Simulation summary

When phosphorus substituting for nickel at the Σ5 (210)[001] symmetric tilt grain boundary in fluorite NiSi<sub>2</sub> (substituting for Ni 0.4 Å from the boundary plane, one solute atom per 1.30 nm²) is calculated with r2SCAN meta-GGA (remark: not checked against measurements; a lower, rearranged form isn't counted), the energy change on moving the solute from a substitutional site in bulk NiSi<sub>2</sub> to the segregation site is -1.35 eV.

We ran DD-PBE0 on HSE06 geometries on C on N's site next to interstitial O in β-Si3N4 in P63/m (charge 0, spin 1/2, on the N site with 3 Si at a mean 1.74 Å, about Cs symmetry, nucleus: N with 3 Si at 1.72 to 1.75 Å, 2.61 Å from the atom with the most spin, mean of 2 alike) and found that its a<sub>iso</sub>(¹⁴N) is -0.83 MHz, its nitrogen-14 anisotropic hyperfine parameter (A∥ − a)/2 is 0.43 MHz, its ¹⁴N nuclear quadrupole coupling constant is -2.54 MHz and its site spin magnetisation (Voronoi-cell integration) is 0.005 electrons.

When *SiHI → *SiH + *I on CoSi<sub>2</sub>(111) (Si-terminated) is calculated with RPBE//rev-vdW-DF2 (remark: not checked against measurements), the surface reaction energy ΔE, each adsorbate in its own cell is -0.35 eV.

We ran CCSD(T)//ωB97X-D3(BJ) on the process CH<sub>2</sub>ClBr(g) + e⁻ → CH<sub>2</sub>Br(g) + Cl⁺(g) + 2e⁻ and found that its thermochemical threshold at 0 K is 16.24 eV.

When the Al interstitial in monoclinic HfO<sub>2</sub> in P2<sub>1</sub>/c is calculated with DD-RSH-CAM (remark: a lower state may be missing; this method missed its lab check), the charge-state transition level (+/3+) referenced to the VBM is 5.18 eV and the charge-state transition level (+/3+) under the CBM is 1.60 eV.

We ran r²SCAN-D4//PBE0-D3(BJ) on the gas-phase reaction Rh(EtCp)(CO)2 + NH3 → Rh(NH2)(CO)2 + EtCpH (remark: not checked against measurements) and found that its heat of reaction at 298 K (ΔH, negative if exothermic) is 174.1 kJ/mol.

We ran r2SCAN meta-GGA on TiN in Fm-3m (in tension along [110], other stresses relaxed) (remark: past the first instability in r2SCAN) and found that its volume change at 30% tensile strain is 17.2 %, its volume change at 32.5% tensile strain is 19.0 %, its volume change at 35% tensile strain is 21.0 %, its volume change at 37.5% tensile strain is 23.0 %, its volume change at 40% tensile strain is 25.2 % and its volume change at 42.5% tensile strain is 27.3 %.

When the gas-phase reaction SeCl(NCO) → SeCl + NCO is calculated with ωB97M(2)//PBE0-D3(BJ) (remark: not checked against measurements), the bond dissociation enthalpy (BDE) at 298 K is 248.1 kJ/mol.